Q: What does PBE give for the (001) surface of Pd (Fm-3m) (9.7 Å film)?
A: The density of states within about 0.2 eV of the Fermi level is 2.147 states/eV per atom.

Q: What does PBEsol give for a (100) slab of PdPb2Sn2 (P2/c, No. 13) (18.1 Å film)?
A: The density of states within about 0.2 eV of the Fermi level is 0.447 states/eV per atom.

Task: estimate the r²SCAN result for a (100) slab of Os4Cd3Si3 (C2/m, No. 12) (21.0 Å film).
Answer: density of states within about 0.2 eV of the Fermi level 0.682 states/eV per atom

Task: estimate the LDA result for a (11-20) slab of L11 CuNi (7.4 Å film).
Answer: density of states within about 0.2 eV of the Fermi level 1.160 states/eV per atom

Q: What does PBEsol give for a (110) slab of PtNiSi2 (P4mm, No. 99) (9.2 Å film)?
A: The density of states within about 0.2 eV of the Fermi level is 0.230 states/eV per atom.

Task: estimate the r²SCAN+rVV10 result for the (11-20) surface of PtNi2CuAl6 (P3m1) (6.1 Å film) (remark: doubtful).
Answer: density of states within about 0.2 eV of the Fermi level 0.406 states/eV per atom

Task: estimate the PBEsol result for a (010) slab of β-Ag2Te (P21/c, No. 14) (8.8 Å film).
Answer: density of states within about 0.2 eV of the Fermi level 0.096 states/eV per atom

Task: estimate the RPBE result for a (001) slab of rock-salt InP (16.4 Å film).
Answer: density of states within about 0.2 eV of the Fermi level 0.564 states/eV per atom

Q: What does r²SCAN give for the (11-20) surface of HfZrNbN3 (P3m1) (9.5 Å film)?
A: The density of states within about 0.2 eV of the Fermi level is 0.389 states/eV per atom.

Q: What does LDA give for a (001) slab of W2MoSi6 (Immm, No. 71) (4.8 Å film)?
A: The density of states within about 0.2 eV of the Fermi level is 0.888 states/eV per atom.

Task: estimate the LDA result for a (11-20) slab of Ag5In3 (P-3m1, No. 164) (6.2 Å film) (remark: doubtful).
Answer: density of states within about 0.2 eV of the Fermi level 0.355 states/eV per atom

Task: estimate the PBEsol result for the (10-10) surface of δ′-NbN (P63/mmc) (10.3 Å film).
Answer: density of states within about 0.2 eV of the Fermi level 0.511 states/eV per atom